DFT results

Within r2SCAN+rVV10, non-polar orthorhombic (Pbcn) HfO2 with Si on 3.12% of the cation sites and Ti on 3.12% of the cation sites (stress-free, one quasi-random Hf30SiTiO64 cell) (remark: not checked against measurements) is found to have an energy relative to the polar Pca21 phase of 33.0 meV per formula unit.
Within LDA, antipolar orthorhombic (Pbca) ZrO2 with Tm on 6.25% of the cation sites and compensating vacancies on 1.56% of the O sites (stress-free, one quasi-random Zr30Tm2O63 cell) (remark: not checked against measurements) is found to have an energy relative to the polar Pca21 phase of -8.9 meV per formula unit.
Within r²SCAN, antipolar orthorhombic (Pbca) Hf0.5Zr0.5O2 with Al on 3.12% of the cation sites, Gd on 3.12% of the cation sites and compensating vacancies on 1.56% of the O sites (stress-free, one quasi-random Hf15Zr15AlGdO63 cell) (remark: not checked against measurements) is found to have an energy relative to the polar Pca21 phase of -12.0 meV per formula unit.
Within GGA-PBEsol, (Y, Mo) co-doped monoclinic ZrO$_{2}$ (P21/c) with 6.25% Y and 3.12% Mo on the cation sites (no applied stress, one SQS realization with cell contents Zr$_{29}$Y$_{2}$MoO$_{64}$) (remark: not checked against measurements) is found to have an energy relative to the polar Pca21 phase of -44.6 meV per formula unit.
(Mg, W) co-doped monoclinic HfO$_{2}$ (P21/c) with 3.12% Mg and 3.12% W on the cation sites (no applied stress, one SQS realization with cell contents Hf$_{30}$MgWO$_{64}$) was studied in GGA-PBEsol (remark: not checked against measurements), where its energy relative to the polar Pca21 phase equals -58.5 meV per formula unit.
antipolar o-HfO$_{2}$ (Pbca) doped with 6.25 cat.% Gd and with F on 3.12% of the anion sites (no applied stress, one SQS realization with cell contents Hf$_{30}$Gd$_{2}$O$_{62}$F$_{2}$) was studied in GGA-PBEsol (remark: not checked against measurements), where its energy relative to the polar Pca21 phase equals -13.3 meV per formula unit.
Within r2SCAN+rVV10, t-phase HfO$_{2}$ (P42/nmc) anion-doped with S on 1.56% of the anion sublattice (no external stress, supercell composition Hf$_{32}$O$_{63}$S) (remark: this method missed its lab check; the tetragonal cell is distorted, and is tetragonal only on average) is found to have an energy relative to the polar Pca21 phase of 80.0 meV per formula unit.
Ca-doped tetragonal (P42/nmc) Hf$_{0.75}$Zr$_{0.25}$O$_{2}$ with Ca on 6.25% of cation sites and compensating vacancies on 3.12% of O sites (no applied stress, one SQS realization with cell contents Hf$_{23}$Zr$_{7}$Ca$_{2}$O$_{62}$) was studied in GGA-PBEsol (remark: the same calculation in r2SCAN+rVV10 missed its lab check; the tetragonal cell is distorted, and is tetragonal only on average), where its energy relative to the polar Pca21 phase equals -14.3 meV per formula unit.
antipolar Pbca-Hf$_{0.75}$Zr$_{0.25}$O$_{2}$ with 6.25% O-site vacancies that are not charge-compensated (no applied stress, one SQS realization with cell contents Hf$_{24}$Zr$_{8}$O$_{60}$) was studied in r²SCAN (remark: not checked against measurements), where its energy relative to the polar Pca21 phase equals -16.0 meV per formula unit.